* dihafnium silicide (No. 140), substitutional copper impurity at the hafnium site, dopant: Cu, 6.25%: PBEsol density of states within about 0.4 eV of the Fermi level 0.594 states/eV per atom
* MnFe4Pt4Ni (P4mm), Ru substituting for Fe (site 2 of 4), 25% Ru: PBEsol (remark: not the ground state) density of states within about 0.4 eV of the Fermi level 1.003 states/eV per atom, spin polarisation near the Fermi level -20.60 %, net spin moment of the cell 13.25 μB, largest spin moment on one atom 3.387 μB
* Nb₃TaTi₄C₈ (No. 12): BEEF-vdW density of states within about 0.4 eV of the Fermi level 0.318 states/eV per atom
* VTiN₂ (No. 123): PBEsol density of states within about 0.4 eV of the Fermi level 0.646 states/eV per atom, shear modulus (Hill average) 185.0 GPa, Young's modulus (Hill average) 465.2 GPa, energy of mixing from TiN and VN in the Fm-3m structure 9.568 meV/atom, Poisson's ratio (Hill average) 0.258, longitudinal speed of sound in a polycrystal 9.774 km/s
* ZnRu₂W (No. 225): r2SCAN+D3(BJ) density of states within about 0.4 eV of the Fermi level 0.164 states/eV per atom
* ZrHf₃O₂ (No. 12): r2SCAN+rVV10 density of states within about 0.4 eV of the Fermi level 0.350 states/eV per atom, energy of mixing from Zr2O and Hf2O in the Pnnm structure 1.790 meV/atom
* Pt₃Hf₅ (No. 193), neutral hafnium-on-platinum antisite defect, simulation box of 32 atoms: r2SCAN+rVV10 density of states within about 0.4 eV of the Fermi level 0.781 states/eV per atom
* CaGe2P2 (R-3m): HSEsol density of states within about 0.4 eV of the Fermi level 0.081 states/eV per atom
* Ga₄Ir₂RuSr (No. 166), substitutional cobalt impurity at the ruthenium site, substituted fraction x = 1/4: r2SCAN+rVV10 density of states within about 0.4 eV of the Fermi level 0.353 states/eV per atom
* AgPdSrBa (No. 216), neutral vacant barium site, simulation box of 32 atoms: rev-vdW-DF2 density of states within about 0.4 eV of the Fermi level 0.450 states/eV per atom
* SrNiSn2Ge (I4mm), neutral Ni-on-Ge antisite, 25-atom cell: r2SCAN+rVV10 density of states within about 0.4 eV of the Fermi level 0.405 states/eV per atom
* Hf4CuSi (P4/mcc), neutral Si vacancy, 24-atom cell: PBEsol density of states within about 0.4 eV of the Fermi level 1.032 states/eV per atom